With r²SCAN, we obtain for interstitial H at the (103)[010] symmetric tilt grain boundary in C11b MoSi2 (most stable site, one solute atom per 0.99 nm²) a distance between the hydrogen solute and its closest silicon neighbor of 1.79 Å, a distance between the hydrogen solute and its closest molybdenum neighbor of 1.83 Å, a Bader charge of solute H of -0.62 e and a Voronoi volume V_V of solute H of 7.6 Å3.
Calculations on interstitial H at the Si-terminated NiSi2(111)/Si-terminated 3C-SiC(111) coincidence interface (most stable site, one solute atom per 1.13 nm², matched at 9:13 surface cells, rotated by 13.9°, SiC strained by 2.9% and 2.9%) with r²SCAN (remark: an idealized interface, with no sites tried inside the SiC) yield a distance between the hydrogen solute and its closest silicon neighbor of 1.46 Å, a Bader charge of solute H of -0.73 e and a Voronoi volume V_V of solute H of 12.1 Å3.